Calculated properties

zinc blende CdS, Zn interstitial (Zn_i), μi = μi(pure element) for every species
functional: rev-vdW-DF2 with HSE06 band edges
remark: a lower state may be missing; not checked against measurements
formation energy (EF = Eg/2): 0.17 eV
defect charge state q (EF at midgap): 2 e

Si2ON2 (Cmc21), Li on Si's site, in the growth that favours it most, with chemical potentials relative to the elements of -1.67 eV for Li and -1.6 eV for Si
functional: r2SCAN with HSE06 band edges + a polaron self-interaction correction
remark: not checked against measurements
E_form at the VBM (q = -2): 12.20 eV
formation energy (EF = Eg/2): 5.58 eV

dissociation of adsorbed CH2N into HCN* and H* on Si-terminated Mo3Si(110)
functional: r2SCAN+rVV10//rev-vdW-DF2
remark: the same calculation in rev-vdW-DF2 missed its lab check
activation energy from the adsorbed reactant: 1.17 eV

Li-Ti co-doped wurtzite GaN with 2.08% Li and 4.17% Ti on the cation sites, fully relaxed, single Ga45Ti2LiN48 SQS
functional: r2SCAN
remark: not checked against measurements
unit-cell edge length a: 3.191 Å
c-axis lattice parameter: 5.182 Å